Relaxed structures from a DFT study of Fe at the Σ19 (116)[1-10] symmetric tilt grain boundary in bcc Mo

They can include metastable forms and reference structures, such as a clean host or a free molecule. Learned potentials proposed many of the starting structures, and made any amorphous part.

A periodic cell (FeMo107, net moment 2 μB), relaxed in r2SCAN with the first 14 atoms held:
108
Lattice="4.4559 6.867 0 -4.4559 6.867 0 0 0 28.1963" pbc="T T T"
Mo 1.114 2.808 0.49
Mo -1.114 4.983 0.503
Mo 1.114 9.675 0.49
Mo -1.114 11.85 0.503
Mo -3.342 7.111 1.03
Mo 1.114 7.111 1.03
Mo -1.114 2.448 1.872
Mo -1.114 9.315 1.872
Mo -1.114 6.894 26.593
Mo 3.342 6.894 26.593
Mo 1.114 4.845 27.133
Mo 1.114 11.712 27.133
Mo -1.114 2.544 27.307
Mo -1.114 9.411 27.307
Mo 1.114 4.705 2.211
Mo 1.114 11.571 2.211
Mo -1.114 6.813 2.652
Mo 3.341 6.812 2.653
Mo 1.114 2.093 3.332
Mo 1.114 8.96 3.332
Mo -1.115 11.173 3.75
Mo -1.115 4.305 3.751
Mo -3.343 6.462 4.245
Mo 1.114 6.462 4.244
Mo -1.114 1.755 4.822
Mo -1.114 8.622 4.823
Mo 1.114 3.941 5.302
Mo 1.114 10.808 5.302
Mo -1.114 6.114 5.787
Mo 3.342 6.113 5.79
Mo -3.342 8.271 6.338
Mo 1.114 8.271 6.338
Mo -1.114 3.58 6.841
Mo -1.114 10.449 6.84
Mo -3.342 5.754 7.341
Mo 1.113 5.754 7.341
Mo -1.114 7.911 7.886
Mo 3.342 7.909 7.889
Mo 1.114 3.222 8.38
Mo 1.113 10.089 8.38
Mo -1.114 5.396 8.871
Mo 3.342 5.394 8.891
Mo -3.342 7.563 9.414
Mo 1.115 7.563 9.414
Mo -1.114 2.864 9.93
Mo -1.114 9.73 9.929
Mo 1.113 5.061 10.385
Mo 1.114 11.928 10.385
Mo -1.114 7.209 10.971
Mo 3.342 7.204 10.989
Mo 1.123 2.485 11.463
Mo 1.107 9.352 11.464
Mo -1.114 4.734 11.866
Mo -1.114 11.585 11.931
Mo -3.339 6.876 12.545
Mo 1.111 6.876 12.546
Mo -1.115 2.055 13.032
Mo -1.114 8.94 13.05
Mo 1.161 4.375 13.283
Mo 1.066 11.243 13.284
Mo 1.134 1.917 14.613
Mo -1.114 4.045 14.586
Mo 1.095 8.785 14.613
Fe -1.114 10.88 14.624
Mo 3.341 6.558 14.947
Mo -1.115 6.628 15.092
Mo 1.129 4.403 15.942
Mo 1.098 11.269 15.943
Mo -1.114 2.143 16.268
Mo -1.114 9.028 16.256
Mo -3.347 6.911 16.678
Mo 1.118 6.911 16.679
Mo -1.114 11.628 17.327
Mo -1.115 4.776 17.397
Mo 1.114 2.551 17.807
Mo 1.112 9.418 17.807
Mo -1.115 7.265 18.296
Mo 3.341 7.261 18.278
Mo 1.115 5.112 18.87
Mo 1.113 11.979 18.87
Mo -1.114 2.927 19.348
Mo -1.114 9.796 19.349
Mo -3.343 7.624 19.829
Mo 1.115 7.624 19.829
Mo -1.114 5.472 20.388
Mo 3.341 5.468 20.369
Mo 1.115 3.299 20.89
Mo 1.112 10.166 20.89
Mo -1.114 7.992 21.381
Mo 3.341 7.99 21.378
Mo -3.342 5.839 21.934
Mo 1.114 5.839 21.934
Mo -1.114 3.663 22.424
Mo -1.114 10.532 22.425
Mo -3.342 8.357 22.92
Mo 1.114 8.358 22.92
Mo -1.114 6.193 23.458
Mo 3.342 6.192 23.454
Mo 1.114 4.033 23.98
Mo 1.115 10.9 23.981
Mo -1.114 1.829 24.415
Mo -1.114 8.698 24.414
Mo -3.342 6.557 25.033
Mo 1.115 6.557 25.033
Mo -1.113 4.422 25.511
Mo -1.113 11.289 25.512
Mo 1.114 2.18 25.919
Mo 1.114 9.047 25.919

A periodic cell (FeMo107, net moment 2 μB), relaxed in r2SCAN with the first 14 atoms held:
108
Lattice="4.4559 6.867 0 -4.4559 6.867 0 0 0 28.1963" pbc="T T T"
Mo 1.114 2.808 0.49
Mo -1.114 4.983 0.503
Mo 1.114 9.675 0.49
Mo -1.114 11.85 0.503
Mo -3.342 7.111 1.03
Mo 1.114 7.111 1.03
Mo -1.114 2.448 1.872
Mo -1.114 9.315 1.872
Mo -1.114 6.894 26.593
Mo 3.342 6.894 26.593
Mo 1.114 4.845 27.133
Mo 1.114 11.712 27.133
Mo -1.114 2.544 27.307
Mo -1.114 9.411 27.307
Mo 1.114 4.687 2.211
Mo 1.114 11.553 2.212
Mo -1.114 6.79 2.648
Mo 3.341 6.79 2.648
Mo 1.114 2.054 3.326
Mo 1.114 8.918 3.324
Mo -1.115 4.264 3.749
Mo -1.114 11.131 3.749
Mo -3.342 6.412 4.24
Mo 1.114 6.41 4.244
Mo -1.113 8.557 4.817
Mo 3.342 8.557 4.817
Mo 1.115 3.872 5.295
Mo 1.115 10.737 5.296
Mo -1.113 6.037 5.78
Mo 3.342 6.037 5.78
Mo -3.341 8.184 6.333
Mo 1.115 8.181 6.335
Mo -1.112 3.485 6.831
Mo -1.115 10.353 6.83
Mo -3.341 5.655 7.323
Mo 1.115 5.65 7.343
Mo -1.112 7.798 7.886
Mo 3.342 7.798 7.885
Mo 1.115 3.102 8.365
Mo 1.115 9.966 8.368
Mo -1.111 5.276 8.853
Mo 3.341 5.276 8.853
Mo -3.34 7.424 9.402
Mo 1.116 7.417 9.424
Mo -1.113 2.707 9.909
Mo -1.112 9.574 9.91
Mo 1.115 11.795 10.323
Mo 1.115 4.907 10.396
Mo -1.104 7.046 11.016
Mo 3.335 7.046 11.016
Mo 1.115 2.291 11.443
Mo 1.115 9.15 11.442
Mo -1.105 4.538 11.797
Mo -1.121 11.407 11.798
Mo -3.34 6.73 12.564
Mo 1.115 6.658 12.702
Mo -1.1 1.975 13.076
Fe 1.114 4.099 13.106
Mo -1.127 8.842 13.076
Mo 1.114 11.018 13.154
Mo -1.059 4.273 14.466
Mo -1.167 11.14 14.467
Mo 1.115 2.005 14.622
Mo 1.115 8.876 14.644
Mo -1.127 6.79 15.152
Mo 3.355 6.79 15.152
Mo 1.115 4.61 15.814
Mo 1.115 11.478 15.888
Mo -1.106 2.363 16.256
Mo -1.121 9.23 16.256
Mo -3.341 7.089 16.733
Mo 1.114 7.093 16.707
Mo -1.113 4.937 17.349
Mo -1.114 11.805 17.349
Mo 1.114 2.729 17.789
Mo 1.114 9.596 17.791
Mo -1.112 7.428 18.299
Mo 3.341 7.428 18.299
Mo 1.114 5.253 18.836
Mo -3.341 5.254 18.86
Mo -1.113 3.071 19.342
Mo -1.114 9.939 19.342
Mo -3.341 7.757 19.835
Mo 1.114 7.756 19.83
Mo -1.113 5.591 20.378
Mo 3.342 5.591 20.378
Mo 1.114 3.414 20.882
Mo 1.114 10.279 20.882
Mo -1.113 8.1 21.382
Mo 3.342 8.1 21.382
Mo -3.342 5.936 21.931
Mo 1.115 5.936 21.927
Mo -1.113 3.755 22.421
Mo -1.114 10.622 22.421
Mo -3.341 8.441 22.917
Mo 1.115 8.441 22.917
Mo -1.112 6.264 23.458
Mo 3.342 6.264 23.458
Mo 1.115 4.096 23.977
Mo 1.115 10.961 23.977
Mo -1.113 1.886 24.412
Mo -1.114 8.753 24.412
Mo -3.341 6.597 25.036
Mo 1.114 6.597 25.034
Mo -1.113 4.456 25.513
Mo -1.114 11.323 25.513
Mo 1.114 2.212 25.916
Mo 1.114 9.079 25.916

A periodic cell (FeMo108, net moment 1.4 μB), relaxed in r2SCAN with the first 14 atoms held:
109
Lattice="4.4559 6.867 0 -4.4559 6.867 0 0 0 28.1963" pbc="T T T"
Mo 1.114 2.808 0.49
Mo -1.114 4.983 0.503
Mo 1.114 9.675 0.49
Mo -1.114 11.85 0.503
Mo -3.342 7.111 1.03
Mo 1.114 7.111 1.03
Mo -1.114 2.448 1.872
Mo -1.114 9.315 1.872
Mo -1.114 6.894 26.593
Mo 3.342 6.894 26.593
Mo 1.114 4.845 27.133
Mo 1.114 11.712 27.133
Mo -1.114 2.544 27.307
Mo -1.114 9.411 27.307
Mo 1.114 4.695 2.189
Mo 1.114 11.562 2.189
Mo -1.114 6.797 2.617
Mo 3.341 6.796 2.619
Mo 1.114 2.063 3.302
Mo 1.114 8.93 3.303
Mo -1.114 4.282 3.718
Mo -1.114 11.149 3.715
Mo -3.343 6.429 4.206
Mo 1.115 6.429 4.206
Mo -1.113 1.716 4.774
Mo -1.113 8.58 4.778
Mo 1.115 3.896 5.251
Mo 1.115 10.763 5.252
Mo -1.113 6.064 5.728
Mo 3.342 6.067 5.726
Mo -3.34 8.212 6.284
Mo 1.113 8.212 6.284
Mo -1.114 3.518 6.777
Mo -1.113 10.386 6.771
Mo -3.339 5.688 7.271
Mo 1.112 5.687 7.271
Mo -1.113 7.838 7.806
Mo 3.343 7.842 7.793
Mo 1.112 3.139 8.303
Mo 1.118 10.006 8.303
Mo -1.113 5.315 8.786
Mo 3.343 5.314 8.772
Mo -3.337 7.474 9.334
Mo 1.113 7.473 9.335
Mo -1.113 2.775 9.845
Mo -1.113 9.613 9.819
Mo 1.115 4.965 10.278
Mo 1.116 11.832 10.278
Mo 3.343 7.13 10.794
Mo -1.112 7.113 10.874
Mo 1.109 2.367 11.391
Mo 1.122 9.234 11.392
Mo -1.113 11.367 11.686
Mo -1.112 4.615 11.774
Mo -3.279 6.806 12.451
Mo 1.058 6.806 12.452
Mo -1.113 2.014 13.024
Mo -1.112 8.853 13.081
Mo 1.132 4.258 13.174
Mo 1.098 11.126 13.174
Fe 3.349 6.305 13.261
Mo 1.108 1.921 14.635
Mo -1.113 4.144 14.563
Mo 1.121 8.789 14.636
Mo -1.114 10.97 14.603
Mo -1.115 6.677 15.199
Mo 3.34 6.667 15.495
Mo 1.112 4.454 15.989
Mo 1.115 11.321 15.989
Mo -1.114 9.075 16.33
Mo -1.114 2.262 16.357
Mo -3.322 6.975 16.834
Mo 1.091 6.976 16.834
Mo -1.115 4.819 17.441
Mo -1.115 11.668 17.482
Mo 1.114 2.618 17.876
Mo 1.113 9.485 17.876
Mo -1.115 7.326 18.377
Mo 3.341 7.34 18.434
Mo -3.339 5.161 18.947
Mo 1.111 5.161 18.947
Mo -1.114 2.98 19.422
Mo -1.114 9.843 19.419
Mo -3.34 7.671 19.912
Mo 1.111 7.671 19.913
Mo -1.115 5.51 20.448
Mo 3.341 5.512 20.459
Mo 1.114 3.336 20.949
Mo 1.114 10.203 20.949
Mo -1.114 8.029 21.442
Mo 3.342 8.033 21.456
Mo -3.342 5.875 21.99
Mo 1.114 5.875 21.99
Mo -1.113 3.699 22.476
Mo -1.114 10.565 22.476
Mo -3.341 8.389 22.966
Mo 1.113 8.389 22.967
Mo -1.113 6.22 23.498
Mo 3.343 6.22 23.501
Mo 1.114 4.057 24.015
Mo 1.114 10.924 24.015
Mo -1.114 1.85 24.447
Mo -1.114 8.716 24.446
Mo -3.341 6.572 25.064
Mo 1.115 6.572 25.064
Mo -1.113 4.437 25.537
Mo -1.113 11.302 25.537
Mo 1.114 2.192 25.94
Mo 1.114 9.059 25.941

A periodic cell (FeMo108, net moment 1.5 μB), relaxed in r2SCAN with the first 14 atoms held:
109
Lattice="4.4559 6.867 0 -4.4559 6.867 0 0 0 28.1963" pbc="T T T"
Mo 1.114 2.808 0.49
Mo -1.114 4.983 0.503
Mo 1.114 9.675 0.49
Mo -1.114 11.85 0.503
Mo -3.342 7.111 1.03
Mo 1.114 7.111 1.03
Mo -1.114 2.448 1.872
Mo -1.114 9.315 1.872
Mo -1.114 6.894 26.593
Mo 3.342 6.894 26.593
Mo 1.114 4.845 27.133
Mo 1.114 11.712 27.133
Mo -1.114 2.544 27.307
Mo -1.114 9.411 27.307
Mo 1.114 4.697 2.189
Mo 1.114 11.565 2.189
Mo -1.114 6.8 2.623
Mo 3.341 6.8 2.623
Mo 1.114 2.07 3.302
Mo 1.114 8.937 3.302
Mo -1.114 4.287 3.72
Mo -1.114 11.154 3.72
Mo -3.342 6.437 4.207
Mo 1.114 6.437 4.205
Mo -1.113 1.722 4.783
Mo -1.114 8.589 4.783
Mo 1.115 3.907 5.253
Mo 1.115 10.775 5.254
Mo -1.113 6.076 5.734
Mo 3.342 6.076 5.734
Mo -3.342 8.225 6.283
Mo 1.114 8.229 6.275
Mo -1.113 3.53 6.782
Mo -1.114 10.397 6.782
Mo -3.341 5.7 7.275
Mo 1.115 5.703 7.268
Mo -1.114 7.852 7.817
Mo 3.344 7.852 7.817
Mo 1.115 3.157 8.304
Mo 1.115 10.03 8.308
Mo -1.115 5.334 8.79
Mo 3.345 5.334 8.791
Mo -3.34 7.491 9.332
Mo 1.116 7.507 9.299
Mo -1.116 2.787 9.85
Mo -1.108 9.654 9.85
Mo 1.116 4.968 10.26
Mo 1.116 11.852 10.301
Mo -1.119 7.129 10.883
Mo 3.351 7.128 10.885
Mo 1.116 2.352 11.36
Mo 1.116 9.291 11.38
Mo -1.119 4.614 11.767
Mo -1.105 11.481 11.767
Mo 1.114 6.822 12.268
Mo -3.338 6.803 12.476
Mo -1.126 2.005 13.033
Mo -1.099 8.874 13.034
Mo 1.116 4.166 13.107
Mo 1.116 11.16 13.206
Fe 1.122 6.192 14.504
Mo 1.117 1.898 14.581
Mo -1.079 4.138 14.574
Mo 1.118 8.803 14.639
Mo -1.143 11.006 14.574
Mo -1.204 6.688 15.209
Mo 3.44 6.69 15.212
Mo 1.117 11.325 15.986
Mo 1.116 4.352 16.052
Mo -1.114 2.212 16.321
Mo -1.108 9.078 16.32
Mo -3.339 6.96 16.835
Mo 1.116 6.985 16.922
Mo -1.111 4.802 17.452
Mo -1.112 11.669 17.453
Mo 1.116 2.579 17.897
Mo 1.116 9.474 17.876
Mo -1.116 7.306 18.373
Mo 3.348 7.306 18.372
Mo 1.117 12.008 18.945
Mo 1.116 5.14 18.954
Mo -1.115 2.957 19.418
Mo -1.108 9.825 19.417
Mo -3.339 7.655 19.917
Mo 1.116 7.659 19.93
Mo -1.113 5.496 20.446
Mo 3.346 5.496 20.446
Mo 1.116 10.191 20.948
Mo 1.116 3.325 20.952
Mo -1.113 8.015 21.435
Mo 3.345 8.015 21.435
Mo -3.34 5.861 21.99
Mo 1.116 5.864 21.991
Mo -1.112 3.686 22.473
Mo -1.112 10.553 22.473
Mo -3.34 8.379 22.968
Mo 1.116 8.381 22.973
Mo -1.111 6.21 23.496
Mo 3.343 6.211 23.496
Mo 1.116 4.05 24.018
Mo 1.116 10.916 24.015
Mo -1.112 1.842 24.443
Mo -1.112 8.709 24.443
Mo -3.34 6.566 25.065
Mo 1.116 6.566 25.064
Mo -1.112 4.431 25.535
Mo -1.112 11.298 25.534
Mo 1.115 2.188 25.941
Mo 1.115 9.055 25.942

A periodic cell (FeMo107, net moment 2.4 μB), relaxed in r2SCAN with the first 14 atoms held:
108
Lattice="4.4559 6.867 0 -4.4559 6.867 0 0 0 28.1963" pbc="T T T"
Mo 1.114 2.808 0.49
Mo -1.114 4.983 0.503
Mo 1.114 9.675 0.49
Mo -1.114 11.85 0.503
Mo -3.342 7.111 1.03
Mo 1.114 7.111 1.03
Mo -1.114 2.448 1.872
Mo -1.114 9.315 1.872
Mo -1.114 6.894 26.593
Mo 3.342 6.894 26.593
Mo 1.114 4.845 27.133
Mo 1.114 11.712 27.133
Mo -1.114 2.544 27.307
Mo -1.114 9.411 27.307
Mo 1.115 4.706 2.207
Mo 1.114 11.573 2.207
Mo -1.114 6.815 2.649
Mo 3.342 6.815 2.648
Mo 1.114 2.096 3.328
Mo 1.114 8.963 3.328
Mo -1.114 4.309 3.745
Mo -1.114 11.176 3.745
Mo -3.342 6.466 4.239
Mo 1.113 6.466 4.239
Mo -1.114 1.76 4.819
Mo -1.114 8.627 4.819
Mo 1.114 3.946 5.296
Mo 1.114 10.813 5.295
Mo -1.113 6.12 5.781
Mo 3.342 6.12 5.781
Mo -3.342 8.278 6.33
Mo 1.114 8.279 6.329
Mo -1.114 3.587 6.833
Mo -1.114 10.454 6.833
Mo -3.342 5.762 7.329
Mo 1.114 5.762 7.334
Mo -1.114 7.919 7.879
Mo 3.342 7.919 7.879
Mo 1.114 3.231 8.372
Mo 1.114 10.097 8.37
Mo -1.113 5.404 8.87
Mo 3.342 5.404 8.87
Mo -3.341 7.575 9.4
Mo 1.115 7.574 9.399
Mo -1.111 2.875 9.921
Mo -1.116 9.742 9.921
Mo 1.114 5.073 10.383
Mo 1.114 11.942 10.358
Mo -1.115 7.222 10.968
Mo 3.344 7.223 10.968
Mo 1.115 9.368 11.45
Mo 1.115 2.503 11.463
Mo -1.103 4.739 11.881
Mo -1.124 11.606 11.881
Mo -3.342 6.889 12.511
Mo 1.114 6.9 12.527
Mo -1.112 2.075 13.037
Mo -1.116 8.942 13.037
Mo 1.115 11.256 13.242
Mo 1.114 4.417 13.321
Mo 1.115 1.897 14.621
Mo -1.093 4.04 14.628
Mo 1.115 8.759 14.604
Mo -1.133 10.906 14.627
Mo -1.112 6.609 15.084
Mo 3.34 6.609 15.085
Fe 1.115 4.362 16.003
Mo 1.114 11.254 15.979
Mo -1.098 2.138 16.299
Mo -1.129 9.006 16.299
Mo -3.342 6.901 16.731
Mo 1.113 6.886 16.671
Mo -1.111 4.76 17.393
Mo -1.117 11.627 17.393
Mo 1.113 2.537 17.829
Mo 1.114 9.408 17.824
Mo -1.104 7.25 18.297
Mo 3.332 7.249 18.297
Mo 1.115 5.088 18.839
Mo 1.114 11.974 18.904
Mo -1.113 2.915 19.36
Mo -1.113 9.782 19.36
Mo -3.342 7.616 19.848
Mo 1.114 7.608 19.839
Mo -1.114 5.461 20.391
Mo 3.342 5.461 20.392
Mo 1.114 3.293 20.903
Mo 1.114 10.154 20.898
Mo -1.115 7.982 21.388
Mo 3.343 7.982 21.388
Mo -3.341 5.831 21.948
Mo 1.114 5.83 21.929
Mo -1.112 3.657 22.433
Mo -1.115 10.524 22.432
Mo -3.342 8.352 22.925
Mo 1.114 8.351 22.926
Mo -1.112 6.187 23.463
Mo 3.341 6.187 23.463
Mo 1.115 4.028 23.987
Mo 1.114 10.895 23.984
Mo -1.114 1.825 24.419
Mo -1.113 8.692 24.419
Mo -3.341 6.554 25.038
Mo 1.114 6.551 25.035
Mo -1.114 4.419 25.515
Mo -1.112 11.286 25.515
Mo 1.114 2.179 25.921
Mo 1.114 9.043 25.923

A periodic cell (FeMo107, net moment 2.6 μB), relaxed in r2SCAN with the first 14 atoms held:
108
Lattice="4.4559 6.867 0 -4.4559 6.867 0 0 0 28.1963" pbc="T T T"
Mo 1.114 2.808 0.49
Mo -1.114 4.983 0.503
Mo 1.114 9.675 0.49
Mo -1.114 11.85 0.503
Mo -3.342 7.111 1.03
Mo 1.114 7.111 1.03
Mo -1.114 2.448 1.872
Mo -1.114 9.315 1.872
Mo -1.114 6.894 26.593
Mo 3.342 6.894 26.593
Mo 1.114 4.845 27.133
Mo 1.114 11.712 27.133
Mo -1.114 2.544 27.307
Mo -1.114 9.411 27.307
Mo 1.113 4.689 2.206
Mo 1.115 11.556 2.206
Mo -1.115 6.793 2.642
Mo 3.341 6.79 2.645
Mo 1.113 2.057 3.32
Mo 1.115 8.924 3.32
Mo -1.114 4.269 3.745
Mo -1.114 11.136 3.741
Mo -3.344 6.416 4.234
Mo 1.115 6.417 4.234
Mo -1.114 8.564 4.812
Mo 3.342 8.565 4.81
Mo 1.116 3.88 5.286
Mo 1.113 10.747 5.286
Mo -1.114 6.046 5.766
Mo 3.342 6.045 5.783
Mo -3.34 8.194 6.322
Mo 1.113 8.194 6.322
Mo -1.114 3.495 6.821
Mo -1.114 10.368 6.816
Mo -3.34 5.667 7.317
Mo 1.113 5.667 7.317
Mo -1.113 7.815 7.868
Mo 3.343 7.806 7.873
Mo 1.114 3.112 8.354
Mo 1.115 9.979 8.354
Mo -1.113 5.294 8.821
Mo 3.342 5.273 8.88
Mo -3.35 7.435 9.392
Mo 1.125 7.435 9.392
Mo -1.113 2.73 9.892
Mo -1.112 9.587 9.886
Mo 1.119 4.939 10.331
Mo 1.11 11.806 10.331
Mo -1.113 7.065 10.96
Mo 3.344 7.062 11
Mo 1.133 2.313 11.411
Mo 1.097 9.18 11.412
Mo -1.114 4.556 11.777
Fe -1.114 11.419 11.759
Mo -3.357 6.736 12.537
Mo 1.131 6.736 12.537
Mo -1.114 1.97 13.079
Mo 1.121 4.176 13.13
Mo -1.114 8.844 13.058
Mo 1.106 11.043 13.129
Mo -1.114 4.225 14.538
Mo -1.113 11.125 14.458
Mo 1.117 1.99 14.625
Mo 1.112 8.857 14.624
Mo -1.114 6.752 15.181
Mo 3.341 6.769 15.168
Mo 1.124 4.562 15.895
Mo 1.105 11.429 15.895
Mo -1.114 2.317 16.279
Mo -1.114 9.189 16.259
Mo -3.339 7.057 16.733
Mo 1.112 7.057 16.733
Mo -1.114 4.904 17.392
Mo -1.114 11.771 17.364
Mo 1.117 2.693 17.807
Mo 1.11 9.56 17.807
Mo -1.114 7.397 18.316
Mo 3.341 7.396 18.317
Mo -3.342 5.224 18.872
Mo 1.114 5.224 18.872
Mo -1.114 3.04 19.359
Mo -1.114 9.909 19.356
Mo -3.341 7.729 19.847
Mo 1.114 7.729 19.846
Mo -1.114 5.567 20.397
Mo 3.342 5.567 20.391
Mo 1.114 3.389 20.896
Mo 1.114 10.256 20.896
Mo -1.114 8.078 21.394
Mo 3.342 8.079 21.395
Mo -3.343 5.917 21.941
Mo 1.115 5.918 21.942
Mo -1.114 3.737 22.432
Mo -1.114 10.604 22.431
Mo -3.341 8.425 22.926
Mo 1.114 8.425 22.926
Mo -1.113 6.251 23.466
Mo 3.343 6.25 23.465
Mo 1.115 4.083 23.985
Mo 1.114 10.95 23.985
Mo -1.114 1.875 24.419
Mo -1.113 8.742 24.419
Mo -3.342 6.589 25.041
Mo 1.114 6.589 25.041
Mo -1.113 4.45 25.518
Mo -1.113 11.317 25.518
Mo 1.114 2.207 25.92
Mo 1.113 9.074 25.921

A periodic cell (FeMo107, net moment 2.8 μB), relaxed in r2SCAN with the first 14 atoms held:
108
Lattice="4.4559 6.867 0 -4.4559 6.867 0 0 0 28.1963" pbc="T T T"
Mo 1.114 2.808 0.49
Mo -1.114 4.983 0.503
Mo 1.114 9.675 0.49
Mo -1.114 11.85 0.503
Mo -3.342 7.111 1.03
Mo 1.114 7.111 1.03
Mo -1.114 2.448 1.872
Mo -1.114 9.315 1.872
Mo -1.114 6.894 26.593
Mo 3.342 6.894 26.593
Mo 1.114 4.845 27.133
Mo 1.114 11.712 27.133
Mo -1.114 2.544 27.307
Mo -1.114 9.411 27.307
Mo 1.114 4.696 2.202
Mo 1.115 11.562 2.202
Mo -1.114 6.8 2.64
Mo 3.342 6.799 2.64
Mo 1.114 2.069 3.318
Mo 1.114 8.936 3.318
Mo -1.114 4.284 3.738
Mo -1.114 11.15 3.738
Mo -3.342 6.434 4.229
Mo 1.114 6.434 4.229
Mo -1.113 1.72 4.806
Mo -1.113 8.586 4.805
Mo 1.115 3.903 5.282
Mo 1.115 10.77 5.281
Mo -1.113 6.072 5.766
Mo 3.343 6.072 5.764
Mo -3.341 8.222 6.315
Mo 1.114 8.222 6.315
Mo -1.113 3.528 6.813
Mo -1.113 10.393 6.815
Mo -3.342 5.699 7.31
Mo 1.115 5.698 7.31
Mo -1.113 7.847 7.86
Mo 3.343 7.848 7.859
Mo 1.113 3.153 8.349
Mo 1.116 10.02 8.349
Mo -1.113 5.33 8.839
Mo 3.343 5.328 8.832
Mo -3.341 7.487 9.38
Mo 1.117 7.486 9.38
Mo -1.113 2.78 9.888
Mo -1.112 9.641 9.897
Mo 1.118 4.984 10.325
Mo 1.113 11.851 10.325
Mo -1.112 7.118 10.966
Mo 3.344 7.123 10.956
Mo 1.119 2.369 11.422
Mo 1.113 9.237 11.422
Mo -1.112 4.621 11.811
Mo -1.113 11.486 11.802
Mo -3.342 6.783 12.529
Mo 1.118 6.784 12.53
Mo -1.113 2.008 13.036
Mo -1.114 8.859 13.066
Mo 1.124 4.235 13.187
Mo 1.105 11.1 13.187
Mo 1.084 1.901 14.627
Mo -1.113 4.128 14.562
Mo 1.147 8.768 14.628
Mo -1.113 10.965 14.573
Fe 3.342 6.732 15.11
Mo -1.113 6.679 15.152
Mo 1.113 4.501 15.95
Mo 1.116 11.369 15.949
Mo -1.113 2.237 16.297
Mo -1.113 9.106 16.282
Mo -3.328 6.996 16.763
Mo 1.101 6.996 16.763
Mo -1.113 4.835 17.408
Mo -1.114 11.721 17.399
Mo 1.117 2.627 17.829
Mo 1.111 9.494 17.829
Mo -1.114 7.331 18.327
Mo 3.342 7.34 18.32
Mo -3.343 5.173 18.898
Mo 1.116 5.174 18.898
Mo -1.113 2.991 19.376
Mo -1.113 9.854 19.368
Mo -3.343 7.683 19.868
Mo 1.117 7.683 19.868
Mo -1.113 5.523 20.403
Mo 3.343 5.518 20.407
Mo 1.113 3.347 20.911
Mo 1.116 10.214 20.911
Mo -1.113 8.036 21.401
Mo 3.342 8.035 21.399
Mo -3.342 5.881 21.954
Mo 1.116 5.881 21.954
Mo -1.113 3.703 22.442
Mo -1.113 10.569 22.441
Mo -3.341 8.394 22.939
Mo 1.114 8.395 22.939
Mo -1.113 6.224 23.472
Mo 3.343 6.224 23.473
Mo 1.115 4.06 23.993
Mo 1.115 10.927 23.993
Mo -1.113 1.853 24.423
Mo -1.113 8.721 24.425
Mo -3.341 6.574 25.046
Mo 1.115 6.574 25.046
Mo -1.113 4.436 25.522
Mo -1.113 11.303 25.521
Mo 1.114 2.194 25.927
Mo 1.114 9.061 25.928

A slab (FeMo108, net moment 2.8 μB), relaxed in r2SCAN with the first 14 atoms held:
109
Lattice="4.4559 6.867 0 -4.4559 6.867 0 0 0 39.98" pbc="T T F"
Mo -1.113 6.954 18.646
Mo 3.343 6.954 18.646
Mo 1.115 4.88 19.193
Mo 1.115 11.747 19.193
Mo -1.113 2.616 19.312
Mo -1.113 9.483 19.312
Mo 1.115 2.745 20.704
Mo -1.113 4.949 20.741
Mo 1.115 9.612 20.704
Mo -1.113 11.816 20.741
Mo -3.341 7.062 21.288
Mo 1.115 7.062 21.288
Mo -1.113 2.389 22.086
Mo -1.113 9.256 22.086
Fe 1.115 6.235 6.056
Mo -1.116 4.228 6.483
Mo -1.109 11.095 6.484
Mo 1.116 8.739 6.944
Mo 1.116 1.82 7.004
Mo -1.097 6.556 7.371
Mo 3.328 6.556 7.371
Mo 1.115 4.403 7.802
Mo 1.116 11.329 7.778
Mo -1.113 2.302 8.275
Mo -1.112 9.168 8.276
Mo -3.34 7 8.837
Mo 1.115 7.003 8.842
Mo -1.117 4.83 9.398
Mo -1.108 11.697 9.398
Mo 1.115 2.66 9.915
Mo 1.116 9.536 9.875
Mo -1.112 7.354 10.395
Mo 3.343 7.354 10.395
Mo -3.34 5.177 10.884
Mo 1.115 5.172 10.882
Mo -1.114 3.005 11.395
Mo -1.111 9.872 11.395
Mo -3.34 7.704 11.914
Mo 1.115 7.704 11.91
Mo -1.111 5.541 12.44
Mo 3.342 5.541 12.44
Mo 1.115 10.248 12.946
Mo 1.115 3.381 12.96
Mo -1.113 8.069 13.434
Mo 3.343 8.069 13.434
Mo -3.341 5.91 13.978
Mo 1.115 5.912 13.975
Mo -1.113 3.738 14.469
Mo -1.112 10.605 14.469
Mo -3.341 8.426 14.963
Mo 1.115 8.427 14.962
Mo -1.112 6.261 15.511
Mo 3.343 6.26 15.511
Mo 1.115 4.107 16.026
Mo 1.115 10.973 16.022
Mo -1.113 1.895 16.448
Mo -1.113 8.762 16.448
Mo -3.341 6.622 17.088
Mo 1.115 6.623 17.086
Mo -1.113 4.498 17.547
Mo -1.113 11.365 17.547
Mo 1.115 2.255 17.935
Mo 1.115 9.121 17.936
Mo 1.115 4.636 22.433
Mo 1.115 11.503 22.432
Mo -1.113 6.748 22.875
Mo 3.343 6.748 22.875
Mo 1.115 2.021 23.544
Mo 1.115 8.888 23.544
Mo -1.113 4.237 23.96
Mo -1.113 11.104 23.96
Mo -3.341 6.386 24.46
Mo 1.115 6.386 24.46
Mo -1.113 8.546 25.034
Mo 3.343 8.546 25.034
Mo 1.115 3.864 25.513
Mo 1.115 10.731 25.513
Mo -1.113 6.036 26.004
Mo 3.343 6.036 26.004
Mo -3.341 8.194 26.546
Mo 1.115 8.194 26.546
Mo -1.113 3.506 27.029
Mo -1.113 10.373 27.029
Mo -3.341 5.667 27.539
Mo 1.115 5.667 27.539
Mo -1.113 7.827 28.077
Mo 3.343 7.827 28.077
Mo 1.115 3.128 28.585
Mo 1.115 9.995 28.585
Mo -1.113 5.307 29.097
Mo 3.343 5.307 29.097
Mo -3.341 7.478 29.575
Mo 1.115 7.478 29.575
Mo -1.113 2.79 30.085
Mo -1.113 9.657 30.085
Mo 1.115 4.958 30.584
Mo 1.115 11.825 30.584
Mo -1.113 7.117 31.167
Mo 3.343 7.117 31.167
Mo 1.115 2.429 31.706
Mo 1.115 9.296 31.706
Mo -1.113 4.549 32.185
Mo -1.113 11.416 32.185
Mo -3.341 6.638 32.558
Mo 1.115 6.638 32.558
Mo -1.113 2.055 32.983
Mo -1.113 8.922 32.983
Mo 1.115 4.292 33.481
Mo 1.115 11.159 33.481
